DFT results

Task: estimate the HSE06 result for N on O's site in amorphous Ga-Zn oxide (Ga:Zn = 5:1) (mean over 4 sites with 2 Ga + 1 Zn around the replaced O) (remark: a learned potential made the glass; not checked against measurements, and a related check on crystals missed).
Answer: reaction energy of filling the O vacancy (negative if favourable) (from ½N2, charge 0 when empty and -1 when filled, Fermi level at the conduction band minimum) -0.26 eV

Task: estimate the HSE06 result for Cl on O's site in amorphous In-Ga-Zn oxide (In:Ga:Zn = 4:1:1) (at an O site originally bonded to In at 2.12 Å, In at 2.15 Å, In at 2.17 Å, In at 2.20 Å) (remark: a learned potential made the glass; not checked against measurements; one site in one model; includes a lasting rearrangement of the glass).
Answer: reaction energy of filling the O vacancy (negative if favourable) (from ½Cl2, charge 0 when empty and +1 when filled, Fermi level at the conduction band minimum) -2.06 eV and reaction energy of filling the O vacancy (negative if favourable) (from ½Cl2, charge +2 when empty and +1 when filled, Fermi level at the conduction band minimum) -0.77 eV